{"formula": "Pt4Pd2GeSi2", "sg": "Immm", "xc": "r²SCAN", "unit-cell edge length a [angstrom]": 3.940, "length of lattice vector b [angstrom]": 3.961, "c-axis length [angstrom]": 18.24, "density [g/cm^3]": 13.09, "mean nearest-neighbour distance [angstrom]": 2.470, "d_min(Ge–first shell) [angstrom]": 2.539}
{"formula": "ordered Sn0.5Si0.5O2", "sg": "C2", "case": "-0.75% uniaxial strain along [010]", "xc": "PBEsol", "elastic strain energy [meV/atom]": 0.159, "σ (uniaxial, tension positive) [GPa]": -0.239}
{"formula": "sodium vanadium chromium oxide Na4VCr3O8", "sg": "C2/m", "xc": "PBE+U", "mean atomic volume [Å³/atom]": 10.8}
{"formula": "potassium lanthanum ruthenium oxide KLaRu2O6", "sg": "Amm2", "case": "+2.4% biaxial strain in the (001) plane", "xc": "PBEsol", "remark": "without LO-TO splitting", "ω_max(Γ) [cm-1]": 704}